First-principles data

| Crystal | Symmetry | Case | Functional | Remark | Result |
|---|---|---|---|---|---|
| alpha-Al₂O₃ | R3̄c, No. 167 | substitutional Ca impurity at the Al site paired with a substitutional Cl impurity at the O site, charge +2, spin 1, about C1 symmetry, nucleus: Al with 6 O at 1.80 to 2.11 Å, 5.9 Å from the atom with the most spin | PBEsol on HSE06 geometries | the sign means little, as η is near 1 | aluminum-27 nuclear quadrupole coupling eQV_zz/h -6.22 MHz |
| wurtzite AlN | - | substitutional Ge impurity at the Al site paired with interstitial N, charge -1, spin 1/2, about Cs symmetry, nucleus: Al with 4 N at 1.87 to 1.89 Å, 4.94 Å from the atom with the most spin, mean of 2 alike | r2SCAN on HSE06 geometries | this charge is never the stable one | aluminum-27 nuclear quadrupole coupling eQV_zz/h 2.17 MHz; Voronoi spin population of the atom 0.005 electrons |